Computed values

| Crystal | Space group | System | Functional | Calculated occupied-unoccupied gap [eV] |
|---|---|---|---|---|
| calcium antimonide CaSb | R3m | - | HISS+SOC | 0.000 |
| In5P2As2Sb | Cm | tin incorporated on the indium sublattice (next to 2 As and 2 P), 1 in 15 | HSE06 | 0.000 |
| 413 MAX phase AlTi4N3 | - | carbon incorporated on the nitrogen sublattice (site 1 of 2), 4.17% C | r2SCAN+D3(BJ) | 0.000 |
| Mn2CoAl | F-43m | Sb substituting for Al, 6.25% Sb | r2SCAN | 0.000 |